DFT results

HgGa₄P₄Se (R3m)
functional: PET-OMat-S (machine-learned potential)
heat of formation: -0.35 eV atom⁻¹

Tl₂HfCl₄IBr (Cm)
functional: PET-OMat-S (machine-learned potential)
remark: doubtful: it relaxed to a cell whose proportions differ from the given one's by over 8%
heat of formation: -1.55 eV atom⁻¹

PbAl₂TiO₆ (C2/c)
functional: rMS-RPBEl
remark: doubtful: it includes the strain energy of another functional's geometry
heat of formation: -2.46 eV atom⁻¹

Cr2InCl6 (P-31m)
functional: DFT-r2SCAN
heat of formation: -1.33 eV atom⁻¹

TiMo₄ (R3̄m)
functional: DFT-HSE06
remark: doubtful: it includes the strain energy of another functional's geometry
heat of formation: -0.13 eV atom⁻¹

LaRu₂Si₂N (I4/mmm)
functional: DFT-r2SCAN
heat of formation: -1.03 eV atom⁻¹

InGaAl2B2As6 (Pm)
functional: DFT-r2SCAN
heat of formation: -0.19 eV atom⁻¹

LaRhPdSbAs (P4/nmm)
functional: r2SCAN+SOC
remark: doubtful: it includes the strain energy of another functional's geometry
heat of formation: -1.07 eV atom⁻¹

NbTe₂ (P6̄m2)
functional: DFT-r2SCAN
remark: doubtful: it includes the strain energy of another functional's geometry
heat of formation: -0.52 eV atom⁻¹

ordered Ag₂Al₀.₅Ga₀.₅ (Pmc2₁)
functional: MS-B86bl
remark: doubtful: it includes the strain energy of another functional's geometry
heat of formation: -0.09 eV atom⁻¹

ScPdNi₄ (F4̄3m)
functional: DFT-r2SCAN
heat of formation: -0.36 eV atom⁻¹

Zr₅Fe₄Rh (P4/mmm)
functional: DFT-PBEsol
heat of formation: -0.34 eV atom⁻¹

Fe₃Pt₂Ni₇ (P4̄m2)
functional: DFT-PBEsol
heat of formation: -0.12 eV atom⁻¹

Y₄Os₂Ni₂SiGe₇ (Cm)
functional: DFT-HSE06
heat of formation: -0.66 eV atom⁻¹

CaMgCu (P2₁/c)
functional: r2SCAN-L
remark: doubtful: it includes the strain energy of another functional's geometry
heat of formation: -0.13 eV atom⁻¹

CdSr₃CaO₅ (Cm)
functional: DFT-r2SCAN
heat of formation: -2.69 eV atom⁻¹

SrCo3Rh2P2 (Cm)
functional: PET-OMat-S (machine-learned potential)
heat of formation: -0.52 eV atom⁻¹

ThTlAuSeS₂ (Cmcm)
functional: PET-OMat-S (machine-learned potential)
heat of formation: -1.10 eV atom⁻¹

ordered Ba₀.₈Sr₀.₂Zn (P4/mmm)
functional: DFT (LDA)
heat of formation: -0.06 eV atom⁻¹

BaSrPtSi (R3m)
functional: DFT-PBEsol
heat of formation: -0.71 eV atom⁻¹

Ti₄CoCu₃ (I4mm)
functional: r2SCAN+rVV10
heat of formation: -0.10 eV atom⁻¹

Cd₅S₂Se₂Te (Cm)
functional: DFT-HSE06
heat of formation: -0.72 eV atom⁻¹

orthorhombic Bi₂SiO₅ (Cmc2₁)
functional: SevenNet-0+D3(BJ) (machine-learned potential)
heat of formation: -1.97 eV atom⁻¹

CaPd₂In₇ (I4/mmm)
functional: DFT-PBEsol
heat of formation: -0.41 eV atom⁻¹

U₂O₂Te (I4/mmm)
functional: DFT-PBEsol
heat of formation: -2.14 eV atom⁻¹

Sn2BiSb3Te8 (R3m)
functional: BEEF-vdW
remark: doubtful: it includes the strain energy of another functional's geometry
heat of formation: -0.18 eV atom⁻¹

BaAg₂VSe₄ (I222)
functional: mBEEF
remark: doubtful: it includes the strain energy of another functional's geometry
heat of formation: -0.86 eV atom⁻¹

Tl₃GaS₄ (I422)
functional: MACE-MPA-0 (machine-learned potential)
heat of formation: -0.13 eV atom⁻¹

Zr₃S₂Te₄ (R3)
functional: DFT-r2SCAN
remark: doubtful: it includes the strain energy of another functional's geometry
heat of formation: -1.30 eV atom⁻¹

Ba₂HfNbO₆ (Fm3̄m)
functional: rMS-RPBEl
heat of formation: -2.95 eV atom⁻¹

Ta₃NbV (C2/m)
functional: AM05
remark: doubtful: it includes the strain energy of another functional's geometry
heat of formation: 0.04 eV atom⁻¹

ScZr₅Rh₆ (Cmmm)
functional: DFT-PBEsol
heat of formation: -0.79 eV atom⁻¹